First-principles data

Within LAK on r2SCAN geometries, an O atom (bonded to 1 In, 1 Ga and 1 Zn; 3.00 Å from the defect) at interstitial H (charge +1; as a hydroxyl; nearest metals Ga at 2.5 Å, Ga at 2.6 Å, Zn at 2.6 Å, In at 2.7 Å and Ga at 2.9 Å) in low-density non-crystalline InGaZnO$_{4}$ (mass density 5.24 g/cm³) (remark: such values missed their lab check; a learned potential made the glass) is found to have a quadrupole coupling C_Q of ¹⁷O of -4.18 MHz.
An O atom (bonded to 1 In, 1 Ga and 1 Zn at 1.86 to 2.07 Å) in amorphous oxide with a metal composition of In:Ga:Zn = 10:1:1 (defect-free, melt-quenched sample 4) was studied in r2SCAN with semicore states (remark: such values missed their lab check; a learned potential made the glass), where its quadrupole coupling C_Q of ¹⁷O equals 5.54 MHz.